Computed values

## Pt3Ag5 (space group No. 65)
r2SCAN meta-GGA results
Θ_D (elastic): 218.3 K